Na3ScSb2Te6 (C2/m) by r²SCAN+rVV10 shifted to the HSE06 gap => calculated onset above band gap 0.22 eV, onset of direct absorption at 10 per μm 1.86 eV, direct absorption at 589 nm 51 per μm, efficiency of an ideal solar cell 0.5 μm thick by direct absorption 23.1 %
Ca₃PtSn₃ (C2/m, no. 12) by r²SCAN => mean Bader basin volume (Ca) 15.3 Å³, mean Bader basin volume (Pt) 31.3 Å³, mean Bader basin volume (Sn) 36.9 Å³
ordered SnSe₀.₈S₀.₂ (I4/mmm, no. 139), 119Sn Mössbauer resonance by r²SCAN+rVV10 => mean isomer shift against CaSnO3 or SnO2 3.70 mm/s
Y₃CoSn (P2₁/m, no. 11) by r²SCAN => electrons per atom (filled shells, Sn 5p) 3.3, band centre from the Fermi level (filled shells, Sn 5p) -2.10 eV